First-principles data

HSE06 hybrid DFT gives BaFe2HfO6 in R3, rhombohedral a calculated band gap of 3.39 eV.